We ran SCAN on rhombohedral BaPbCl₆ [R-3m, no. 166] and found that its hole effective mass (harmonic mean over directions) is 1.587 m₀.

We ran DFT (PBEsol) on orthorhombic Pb₂LaNbO₆ [Pmm2, no. 25] (remark: doubtful) and found that its hole effective mass (harmonic mean over directions) is 0.977 m₀.

When orthorhombic Mg₂ZrO₄ [Imma, no. 74] (+3% uniaxial strain along [010]) is calculated with DFT (PBE) (remark: doubtful), the hole effective mass (harmonic mean over directions) is 1.248 m₀.

When rhombohedral B₆N₅As [R32, no. 155] is calculated with r²SCAN+rVV10, the hole effective mass (harmonic mean over directions) is 0.447 m₀.

When alpha-LiH2N [I-4] (at 6 GPa) is calculated with AM05, the hole effective mass (harmonic mean over directions) is 3.353 m₀.

When orthorhombic magnesium silicon nitride (+2% uniaxial strain along [100]) is calculated with DFT (PBEsol), the hole effective mass (harmonic mean over directions) is 1.387 m₀, the strain energy E_s is 3.103 meV per atom and the applied uniaxial stress (σ > 0 for tension) is 4.814 GPa.

We ran WC on hexagonal In₂GaAlO₆ [P-6m2, no. 187] (-1.5% biaxial strain in the (0001) plane) (remark: doubtful) and found that its hole effective mass (harmonic mean over directions) is 1.989 m₀.

When hexagonal Zn₂InGaO₅ [P6₃/mmc, no. 194] (+3% biaxial strain in the (0001) plane) is calculated with PBE+D3(BJ), the hole effective mass (harmonic mean over directions) is 2.913 m₀.

We ran DFT (r2SCAN) on Cd4SSeTe2 [P-42m] and found that its hole effective mass (harmonic mean over directions) is 0.229 m₀.

When tetragonal Pb₂AlTaO₆ [P4/mmm, no. 123] is calculated with DFT (PBE), the hole effective mass (harmonic mean over directions) is 0.471 m₀.

We ran DFT (LDA) on rhombohedral ScInBi₂O₆ [R3, no. 146] (+6.75% shear strain between [0001] and [11-20]) (remark: doubtful) and found that its hole effective mass (harmonic mean over directions) is 3.220 m₀.

When hexagonal Mg₂Pd₃O₈ [P6₃mc, no. 186] (+3.38% shear strain between [1-100] and [0001]) is calculated with r²SCAN+rVV10 (remark: doubtful: the k-points may have missed a band edge, or a crossing of bands), the hole effective mass (harmonic mean over directions) is 4.218 m₀.

When orthorhombic Sc₂PbS₄ [Pnma, no. 62] is calculated with DFT (r2SCAN), the hole effective mass (harmonic mean over directions) is 0.618 m₀.

When trigonal BaSr₂Zr₃O₉ [P-3m1, no. 164] (on the lattice of BaSr2Ti3O9) is calculated with DFT (r2SCAN) (remark: doubtful), the hole effective mass (harmonic mean over directions) is 0.579 m₀.

When Ge3Si3N8 [Pm] (+0.75% biaxial strain in the (100) plane) is calculated with DFT (PBEsol), the hole effective mass (harmonic mean over directions) is 1.189 m₀, the strain energy E_s is 1.514 meV per atom and the average in-plane normal stress (+ tensile, − compressive) is 2.884 GPa.

We ran DFT (PBEsol) on Ba2HfZrO6 [P4/mmm] (remark: doubtful) and found that its hole effective mass (harmonic mean over directions) is 1.210 m₀.